First-principles data

1. CaMo6S8 (R-3), Cl substituting for S (next to 1 Ca and 3 Mo), 1 in 16: DFT-PBEsol near-Fermi-level density of states (DOS, window half-width ≈ 0.4 eV) 0.475 states/eV per atom